Simulation summary

formula  space group  case  functional  remark  ΔH_f [eV/atom]
SnGeSi6  No. 8  Cm ordering, 67% unlike pairs  DFT (LDA)  -  0.07
Cd4HgS5 (cadmium mercury sulfide)  No. 156  -  PET-MAD-S 1.6 (machine-learned potential)  -  -0.71
ErFe2RhGe2 (erbium iron rhodium germanide)  No. 65  -  DFT-PBE  -  -0.47
K2TaNbO6 (potassium tantalum niobium oxide)  No. 160  -  DFT-PBEsol  -  -2.64
Au2O3Cl  R-3m  -  SevenNet-0 (machine-learned potential)  -  0.02
RuCu  P-6m2  -  DFT (LDA)  doubtful: it includes the strain energy of another functional's geometry  0.36
CdZnGa4O8  C2/m  -  SevenNet-0 (machine-learned potential)  -  -1.64
TiNbN2 (titanium niobium nitride)  No. 123  -  DFT-PBE  doubtful: it includes the strain energy of another functional's geometry  -1.34